DFT results

| Formula | Space group | System | Functional | Remark | Theoretical bandgap energy [eV] | observed |
|---|---|---|---|---|---|---|
| WSSe | - | two-dimensional (2D) nanosheet | HSE06 hybrid DFT | - | 2.39 | - |
| W2MoS6 | - | two-dimensional (2D) nanosheet, +2.4% uniaxial strain along a shortest lattice vector | DFT (PBE) | - | 1.73 | - |
| matlockite-type SrFBr | P4/nmm | -1% uniaxial strain along [110] | HSE06 hybrid DFT | - | 6.30 | - |
| Na2CaH2Cl2 | P4/mmm | - | WC | - | 2.50 | - |
| orthorhombic silicon(IV) selenide | - | +3% biaxial strain in the (100) plane | HSE06@PBE | - | 2.66 | unstrained SiSe2 (phase not stated): band gap 2.4 eV |
| HgZnS2 | P2 | - | HSE06@PBE | - | 1.23 | - |
| CSi3 | C2/m | - | BLYP | - | 0.00 | - |
| SnMoS4 | P-6m2 | -1.2% biaxial strain in the (0001) plane | GW (G₀W₀@LDA) | doubtful: the step to a band edge, which was taken from another method's bands, may not hold here | 0.64 | - |
| Sr3Hf2ZrO9 | P4/mmm | - | r2SCAN meta-GGA | - | 4.05 | - |
| ordered Ga0.4Al0.6As0.6Sb0.4 | R3m | +3% biaxial strain in the (11-20) plane, other dimensions held | DFT-LDA | - | 0.00 | - |
| Th2AlH4 | I4/mcm | - | WC+SOC | - | 0.00 | - |
| Pb3ZrTi2O9 | Pmm2 | - | PBEsol0 | - | 4.07 | - |
| Ni2SbBr | P-6m2 | at 10 GPa | HSE06 hybrid DFT | - | 0.00 | - |
| Ni3AgAl4 | Cmmm | -1.5% biaxial strain in the (001) plane | DFT (PBEsol) | - | 0.00 | - |
| Ga6SbBi5 | Pmm2 | - | SCAN | - | 0.00 | - |
| ZrSiO4 (zirconium(IV) silicate) | P-42_1m | - | r²SCANh | - | 4.13 | ZrSiO4 (body-centred tetragonal, I41/amd): band gap 6.5 eV (approximate) |